tetragonal zirconium copper arsenide (Zr4CuAs) in P4/mcc, tetragonal, (101) surface, film thickness 8.3 Å; HSE06; average DOS within approximately ±0.2 eV of the Fermi level 0.668 states/eV per atom
monoclinic La-Pt-Zn compound La3Pt8Zn in Cm, monoclinic, V_Pt^{0} (site 3 of 4), 36 atoms per supercell; PBEsol; mean outward relaxation of the nearest neighbours around the defect -0.034 angstrom; maximum host-atom displacement 0.081 angstrom
hexagonal Ba-Mg compound BaMg3 in P63/mmc, hexagonal, (0001) surface, film thickness 10.7 Å; LDA (remark: doubtful: it includes the strain energy of another functional's geometry); γ_surf 0.55 J/m^2
orthorhombic ordered K0.5Li0.5CuCl2 in I222, orthorhombic, (001) surface, film thickness 16.0 Å; MACE-MPA-0+D3(BJ) (machine-learned potential); γ_surf 0.23 J/m^2